Calculated properties

cubic perovskite Br3PbRb, at p = 2 GPa by PBE+D3(BJ) → calculated minimum direct band gap 1.250 eV
RuNbN2 [P4/mmm], at 9 GPa by DFT-PBE → a 3.076 Å, c lattice constant 4.281 Å, mass density 9.097 g/cm3, mean nearest-neighbour (NN) spacing 2.141 Å, shortest Ru–neighbor distance in the first coordination shell 2.141 Å, largest Ru–ligand distance in the first coordination shell 2.175 Å
monoclinic GeN4SiSn [Pm], (001) plane strained biaxially by +2% by HSE06@PBE → calculated bandgap energy 2.7 eV
GeSi5N8 [Pm] by GLLB-SC → calculated minimum direct band gap 6.225 eV